{"formula": "the reaction MoCl4* → MoCl3* + Cl* on Mo(110) precovered with 10.7 O per nm²", "case": "1.12 nm² cell", "xc": "rev-vdW-DF2", "remark": "this method missed its lab check on clean surfaces' barriers; it may split as it lands; a ligand has nearly left the adsorbed molecule; the layer has a lower arrangement that the search missed", "activation barrier from the adsorbed reactant [eV]": 0.05}
{"formula": "loss of one H atom from adsorbed CH3N(CH3)CHO to the Cu(111) surface, leaving CH3N(CH3)CO* and H*", "xc": "optB88-vdW//rev-vdW-DF2", "remark": "the same calculation in rev-vdW-DF2 missed its lab check", "activation barrier from the adsorbed reactant [eV]": 1.19, "energy of the transition state relative to the gas-phase reactant [eV]": 0.45}
{"formula": "decomposition of adsorbed Mo(N(CH3)2)(NH2) to adsorbed Mo(NH2) and N(CH3)2 on the (001) surface of β-Mo2N terminated by molybdenum and nitrogen", "xc": "optB88-vdW//rev-vdW-DF2", "remark": "the same calculation in rev-vdW-DF2 missed its lab check; the saddle has no imaginary mode on a rigid slab; an earlier saddle may be higher", "activation barrier from the adsorbed reactant [eV]": 1.28}
{"formula": "cyclo[CH2CH2CH2CH2CH2]* + * → cyclo[CH2CH2CH2CH2CH]* + H* on CoAl(110) (Al/Co-terminated)", "xc": "optB88-vdW//rev-vdW-DF2", "remark": "the same calculation in rev-vdW-DF2 missed its lab check", "activation barrier from the adsorbed reactant [eV]": 0.74, "energy of the transition state relative to the gas-phase reactant [eV]": 0.16}
{"formula": "cleavage of hydrogen from surface-bound CHNH, with CNH and H both staying adsorbed, on Al3Ta(110) terminated by aluminum", "xc": "RPBE//rev-vdW-DF2", "activation barrier from the adsorbed reactant [eV]": 1.72}
{"formula": "NHNH* dissociation to 2 NH* on Rh(211)", "xc": "RPBE//rev-vdW-DF2", "activation barrier from the adsorbed reactant [eV]": 0.77, "energy of the transition state relative to the gas-phase reactant [eV]": -0.75}
{"formula": "the reaction Ni(CO)4* → Ni(CO)3* + CO* on Ni/Si-terminated NiSi(010) (axes b < a < c)", "xc": "optB88-vdW//rev-vdW-DF2", "remark": "the same calculation in rev-vdW-DF2 missed its lab check; it probably has a faster way to split", "activation barrier from the adsorbed reactant [eV]": 0.20, "energy of the transition state relative to the gas-phase reactant [eV]": -1.28}
{"formula": "the reaction H2O* → OH* + H* on Al/Ni-terminated NiAl(110) precovered with 10.7 O per nm²", "case": "0.94 nm² cell", "xc": "r²SCAN+rVV10//rev-vdW-DF2", "remark": "the same calculation in rev-vdW-DF2 missed its lab check on clean surfaces' barriers; the surface itself rearranges; the barrier may be too high, as the path starts above the reactants' lowest state", "activation barrier from the adsorbed reactant [eV]": 1.04}
{"formula": "loss of one H atom from adsorbed CCHCH2CCCH2CH2CO to the Ru(0001) surface, leaving CCHCHCCCH2CH2CO* and H*", "xc": "RPBE//rev-vdW-DF2", "activation barrier from the adsorbed reactant [eV]": 0.69}
{"formula": "TaNF2* dissociation into TaF2* and N* on the N-terminated ε-TaN(10-11) surface", "xc": "RPBE//rev-vdW-DF2", "remark": "the saddle has no imaginary mode on a rigid slab", "activation barrier from the adsorbed reactant [eV]": 1.34}
{"formula": "surface decomposition of SiBrCl3* to SiCl3* + Br* on the Si termination of TiSi2(111) in the C54 phase", "xc": "optB88-vdW//rev-vdW-DF2", "remark": "the same calculation in rev-vdW-DF2 missed its lab check", "activation barrier from the adsorbed reactant [eV]": 0.50, "energy of the transition state relative to the gas-phase reactant [eV]": -0.03}
{"formula": "the reaction SiI3OC(CH3)(CHC(CH3)(O))* → acac* + SiI3* on Si-terminated IrSi(011) (axes b < a < c)", "case": "acac: acetylacetonate", "xc": "rev-vdW-DF2", "remark": "this method missed its lab check; a lower, chelated state may have been missed; only an estimate, as no saddle converged; further bonds break past the saddle", "activation barrier from the adsorbed reactant [eV]": 0.80}
{"formula": "reaction of adsorbed cyclopentadienyl to give adsorbed CHCHCHCHCH on the (0001) surface of cobalt", "xc": "optB88-vdW//rev-vdW-DF2", "remark": "the same calculation in rev-vdW-DF2 missed its lab check", "activation barrier from the adsorbed reactant [eV]": 0.86}
{"formula": "cleavage of hydrogen from surface-bound SiHOCH3, with SiOCH3 and H both staying adsorbed, on TaSi2(10-12) terminated by silicon", "xc": "r²SCAN+rVV10//rev-vdW-DF2", "remark": "the same calculation in rev-vdW-DF2 missed its lab check; the surface itself rearranges", "activation barrier from the adsorbed reactant [eV]": 0.09}
{"formula": "the reaction SiBr3N(CH3)2* → SiBr2N(CH3)2* + Br* on Si-terminated NbSi2(10-12)", "xc": "RPBE//rev-vdW-DF2", "remark": "the reactant is unbound in this method, so this means little", "activation barrier from the adsorbed reactant [eV]": 0.45}
{"formula": "SiFI3(ads) → SiFI2(ads) + I(ads) on CoSi(100) with mixed Co/Si termination", "xc": "optB88-vdW//rev-vdW-DF2", "remark": "the same calculation in rev-vdW-DF2 missed its lab check; the barrier may be too low, as DFT didn't follow the whole path", "activation barrier from the adsorbed reactant [eV]": 0.11, "energy of the transition state relative to the gas-phase reactant [eV]": -2.74}
{"formula": "PtCl2(CO)2(ads) → PtCl2(CO)(ads) + CO(ads) on PtSi(011) with Si termination, axes b < a < c", "xc": "optB88-vdW//rev-vdW-DF2", "remark": "the same calculation in rev-vdW-DF2 missed its lab check; a pose with a barely broken bond is lower; it probably has a faster way to split; only an estimate, as no saddle converged", "activation barrier from the adsorbed reactant [eV]": 0.09}
{"formula": "the reaction CHNH* → CH* + NH* on Al/Rh-terminated RhAl(110)", "xc": "RPBE//rev-vdW-DF2", "activation barrier from the adsorbed reactant [eV]": 1.51}
{"formula": "cleavage of fluorine from surface-bound SiF2N(CH3)2, with SiFN(CH3)2 and F both staying adsorbed, on Mo3Si(110) terminated by silicon", "xc": "rev-vdW-DF2", "remark": "this method missed its lab check", "activation barrier from the adsorbed reactant [eV]": 0.74}
{"formula": "reaction CH* → C* + H* on Si-terminated hexagonal MoSi2(10-11)", "xc": "rev-vdW-DF2", "remark": "this method missed its lab check", "activation barrier from the adsorbed reactant [eV]": 1.59}
{"formula": "the reaction Al(N(CH3)2)(Cp)* → Al(Cp)* + N(CH3)2* on Al-terminated γ-TiAl(110)", "xc": "rev-vdW-DF2", "remark": "this method missed its lab check", "activation barrier from the adsorbed reactant [eV]": 0.93}
{"formula": "the reaction SiHCl2* → SiCl2* + H* on Ni(111)", "xc": "RPBE//rev-vdW-DF2", "remark": "the saddle is mainly another motion than the bond's breaking; the top lies below the separated reactants or products", "activation barrier from the adsorbed reactant [eV]": -0.06}
{"formula": "CH3C(O)2CHC(CH3)O* dissociation into CH3C(CH)O* and CH3C(O)O* on Ir(111)", "xc": "rev-vdW-DF2", "remark": "this method missed its lab check", "activation barrier from the adsorbed reactant [eV]": 0.16}
{"formula": "the reaction SiHCl* → SiCl* + H* on Ni-terminated δ-Ni2Si(100) (axes b < a < c)", "xc": "r²SCAN+rVV10//rev-vdW-DF2", "remark": "the same calculation in rev-vdW-DF2 missed its lab check; the top lies below the separated reactants or products", "activation barrier from the adsorbed reactant [eV]": 0.29}